Computed values

orthorhombic CsBaBr₃ in Pnma by DFT (PBEsol) -> electron effective mass m* 0.34 m₀
rhombohedral Cu₆Hg₃As₄S₁₂ in R3, +0.5% [0001] uniaxial strain by revPBE+D3(BJ) -> electron effective mass m* 0.11 m₀
Ge3Si11 in R3m, -1% uniaxial strain along [0001] by DFT (PBEsol) (remark: doubtful: the gap is so narrow that the bands may be inverted) -> electron effective mass m* 0.28 m₀
monoclinic CaCd₂ZnO₄ in Cm by DFT (PBE) -> electron effective mass m* 0.17 m₀